Computed values

At the DFT (r2SCAN) level, Li2PbPuS4 (space group P2/m) shows a distance to the next valence band of its spin of 0.23 eV.